DFT results

compound & system & functional & mean distance from F to 3 Ga neighbours (for the defect's F, 72-site cell, one k-point) [Å] \\
\hline
wurtzite gallium nitride & As on the N site complexed with F on the N site, charge +2, Cs symmetry & PBEsol at r²SCAN's lattice & 2.186 \\